Calculated properties

spinel Mg2GeO4, +0.75% biaxial strain in the (001) plane
functional: PET-MAD-S 1.6 (machine-learned potential)
mean lattice thermal conductivity at 300 K: 29.59 W/(m K)
lattice thermal conductivity across the c axis at 300 K: 29.59 W/(m K)
lattice thermal conductivity along the c axis at 300 K: 29.59 W/(m K)
mean lattice thermal conductivity at 300 K with a single isotope of each element: 30.80 W/(m K)